Simulation summary

At the r2SCAN meta-GGA level, C2Mn3Sc (space group Amm2) shows an imaginary part of the dielectric constant due to interband transitions at 0.5 eV of 30, an imaginary part of the dielectric constant due to interband transitions at 0.75 eV of 24, an imaginary part of the dielectric constant due to interband transitions at 1 eV of 21, an imaginary part of the dielectric constant due to interband transitions at 1.25 eV of 22, an imaginary part of the dielectric constant due to interband transitions at 1.5 eV of 22 and an imaginary part of the dielectric constant due to interband transitions at 2 eV of 19.
According to r2SCAN+rVV10, AlS (space group C2/m) has a mean Bader effective charge Q_B of S of -1.60 e.